crystal, space group, method, result
Mg2CdOsO6, R3, r2SCAN meta-GGA, magnetisation 0.21 T; spin polarisation at Fermi level 100 %
Ca3GeSi2O9, #2, r2SCAN meta-GGA, electron mass (at 25° from [1−1−1]) 0.51 m_e; electron mass (across that direction) 0.53 m_e
LaFe2AsN, #63, r2SCAN meta-GGA, "electrons per atom (filled shells, La 5d) 1.8; band centre from the Fermi level (filled shells, La 5d) -3.43 eV; electrons per atom (filled shells, La 4f) 0.2; band centre from the Fermi level (filled shells, La 4f) -2.54 eV; electrons per atom (filled shells, Fe 3d) 6.6; band centre from the Fermi level (filled shells, Fe 3d) -3.29 eV"
Ti3Fe4Zn, #123, r2SCAN meta-GGA, plasma frequency 4.24 eV; rms Fermi velocity 4.42 ×10⁵ m/s; resistivity times mean free path 13.8 ×10⁻¹⁶ Ω m²; lowest plasma frequency 4.23 eV; highest plasma frequency 4.26 eV; resistivity times mean free path along best axis 13.6 ×10⁻¹⁶ Ω m²
zirconium diantimonide, #140, r2SCAN meta-GGA, formation energy -0.60 eV/atom
La2NiGa7, P4mm, r2SCAN meta-GGA, shear modulus 44.1 GPa; Young's modulus 112 GPa; Poisson ratio 0.27; density 7.04 g/cm³; hydrostatic bulk modulus 82.8 GPa; universal anisotropy index 0.05
KBC9N3F5, #14, r2SCAN shifted to the HSE06 gap, onset of direct absorption at 1 per μm 5.46 eV; calculated onset above band gap 0.11 eV; onset of direct absorption at 10 per μm 5.56 eV; direct absorption at 589 nm 0.00 per μm; efficiency of an ideal solar cell 0.5 μm thick by direct absorption 0.0 %
La2Se5, #63, r2SCAN+rVV10, reflectance (450 nm) 19 %; reflectance (550 nm) 56 %; reflectance (633 nm) 64 %; reflectance (650 nm) 65 %